First-principles data

Q: What does r2SCAN give for rhombohedral AuScO2 in R-3m (remark: with spin-orbit coupling)?
A: The energy above competing phases is 32 meV/atom.